Computed values

| compound | symmetry | system | functional | remark | surface energy per unit area [J/m2] |
|---|---|---|---|---|---|
| fluorite-type TiH2 (111) surface | - | 15.2 Å film | DFT (LDA) | doubtful: it includes the strain energy of another functional's geometry | 1.79 |
| Cs2AuH5 (100) surface | I4mm, no. 107 | 15.5 Å film | DFT-r2SCAN | - | 0.16 |
| In2SnO5 (001) surface | Cmcm, no. 63 | 15.7 Å film | DFT (LDA) | doubtful: it includes the strain energy of another functional's geometry | 1.29 |
| TaNb2VN4 (11-20) surface | P-6m2, no. 187 | 7.2 Å film | DFT-PBEsol | - | 3.17 |
| SrAg5Se4 (100) surface | Immm, no. 71 | 4.2 Å film | DFT-r2SCAN | - | 0.34 |
| MnPt7Si2 | I4/mmm | (100) surface, 5.9 Å film | DFT-r2SCAN | not the ground state | 1.93 |
| Zr2Rh2Au | P4/mbm | (100) surface, 3.7 Å film | DFT-r2SCAN | - | 1.88 |
| Na6MgSn2 (001) surface | C2/m, no. 12 | 9.2 Å film | SOGGA | doubtful: it includes the strain energy of another functional's geometry | 0.26 |
| MgCd2HgTe4 (11-20) surface | P3m1, no. 156 | 4.6 Å film | MACE-MPA-0+D3(BJ) (machine-learned potential) | - | 0.31 |
| V2SnO6 (11-20) surface | P-31m, no. 162 | 4.9 Å film | DFT-r2SCAN | - | 0.91 |
| Si3C2Ge (010) surface | Cm, no. 8 | 6.2 Å film | DFT-PBEsol | - | 1.46 |
| Sc4TiO4Se4 (100) surface | C2/m, no. 12 | 6.6 Å film | vdW-DF-C09 | doubtful: it includes the strain energy of another functional's geometry | 1.11 |
| Y5PdCu4 (110) surface | P4/mmm, no. 123 | 9.7 Å film | DFT-HSE06 | doubtful: it includes the strain energy of another functional's geometry | 1.13 |
| Ti2Sn | I4/mmm | (001) surface, 9.0 Å film | MACE-MPA-0 (machine-learned potential) | - | 2.26 |
| SrCuO2 | Cmcm | (100) surface, 5.4 Å film | MACE-MPA-0 (machine-learned potential) | - | 0.93 |
| Zr5Ru | C2/m | (100) surface, 20.5 Å film | optB88-vdW | doubtful: it includes the strain energy of another functional's geometry | 1.74 |
| Co3PtNi2 (11-20) surface | P3m1, no. 156 | 5.1 Å film | DFT-HSE06 | doubtful: it includes the strain energy of another functional's geometry | 1.70 |
| Co2Pd3Ni (11-20) surface | P3m1, no. 156 | 7.9 Å film | DFT-r2SCAN | - | 1.83 |
| Y8InSe4 | I4/m | (101) surface, 11.3 Å film | DFT-r2SCAN | - | 1.06 |
| Cd5S3Se2 | Imm2 | (100) surface, 8.4 Å film | DFT-HSE06 | - | 0.35 |
| Mg2ZnN2 (110) surface | I4/mmm, no. 139 | 13.3 Å film | r2SCAN+D3(BJ)-ATM | - | 0.89 |
| Nb4Pt (100) surface | Fmmm, no. 69 | 5.2 Å film | r2SCAN+SOC | doubtful: it includes the strain energy of another functional's geometry | 2.51 |
| ScRu2Bi (110) surface | Fm-3m, no. 225 | 4.5 Å film | PET-MAD-S 1.6 (machine-learned potential) | - | 1.36 |
| Mg4Sc3Ag | P4/mmm | (110) surface, 9.8 Å film | r2SCAN+SOC | doubtful: it includes the strain energy of another functional's geometry | 1.08 |
| tetragonal Na3SbS4 (100) surface | P-421c, no. 114 | 10.6 Å film | DFT-PBEsol | - | 0.27 |
| LaZnPO (101) surface | P4/nmm, no. 129 | 10.9 Å film | DFT-PBEsol | - | 0.89 |
| La4Ir2Rh (001) surface | C2/m, no. 12 | 12.6 Å film | DFT-PBEsol | - | 0.71 |
| LiZrRhPb (110) surface | F-43m, no. 216 | 11.5 Å film | DFT-PBEsol | - | 1.59 |
| CaFeGe2O6 | C2/c | (001) surface, 5.2 Å film | DFT-PBEsol | - | 0.82 |
| NiCu5 (010) surface | Amm2, no. 38 | 5.0 Å film | DFT-PBEsol | - | 2.07 |
| Ti3VAl2N2 (11-20) surface | P3m1, no. 156 | 5.9 Å film | DFT-HSE06 | doubtful: it includes the strain energy of another functional's geometry | 2.31 |
| SbP5 (001) surface | P21/m, no. 11 | 10.8 Å film | PBEsol+D3(BJ) | doubtful: it includes the strain energy of another functional's geometry | 0.81 |